Calculated properties

According to PBEsol ΔSCF on r2SCAN+rVV10 geometries, a C atom (in C4H11O2Si; bonded to 3 H and O) of the adsorbed product of the step O-Si(nPr)(OMe)2* + H2O → O-Si(nPr)(OH)(OMe)* + MeOH (earlier: Si(nPr)(OMe)3 binds at O-H and loses OMe as MeOH) on (101)-oriented α-cristobalite SiO2 with a single-silanol surface concentration of 4.9 × 10¹⁴ cm⁻² (adsorption density 0.61 nm⁻²) (remark: not checked against measurements; the product may have lower forms) has a core-level C 1s binding-energy shift (relative to C bonded to 3 H and O in gaseous Si(nPr)(OMe)3) of -0.25 eV.